LiCuSe [F-43m] by PET-OMat-S (machine-learned potential) → G_Hill 25.96 GPa, Hill Young's modulus E_H 69.01 GPa, stiffness matrix element C11 91.03 GPa, stiffness matrix element C12 55.56 GPa, stiffness matrix element C44 33.51 GPa, VRH Poisson's ratio 0.329